Computed values

Formula & System & Theory & Remark & Overall reaction energy per atom removed [eV] \\
\hline
SnF4(001) & reaction Sn* + 4 F* + 3 H2O(g) → Sn vacancy + SnF(OH)3(g) + 3 HF(g) at a top Sn atom (originally bonded to 6 F), 1.65 nm² slab cell & r2SCAN+rVV10 & this method missed its lab check on which materials etch & 5.36 \\